Calculated properties

* melt-quenched amorphous InGaZnO4 (quench rate 270 K/ps), In atom (bonded to 6 O; 2.69 Å from the defect) at an O vacancy (charge +2; the missing O was bonded to 3 In and 1 Ga; nearest metals In at 2.2 Å, In at 2.3 Å, Ga at 2.3 Å, In at 2.7 Å and In at 3.4 Å): r²SCAN (remark: such values missed their lab check, which had only other elements; a learned potential made the glass; the structure isn't a minimum in HSE06) C_Q(¹¹⁵In) -152 MHz, η (EFG) 0.54